Simulation summary

wurtzite ZnS alloyed with Ca at 25% of the cation sites, 0 GPa, Zn36Ca12S48 quasirandom supercell, single configuration, one polar domain by PBEsol (remark: not checked against measurements) => elastic tensor component C11 72 GPa, elastic tensor component C12 37 GPa, elastic tensor component C13 34 GPa, elastic tensor component C33 77 GPa, elastic tensor component C44 18 GPa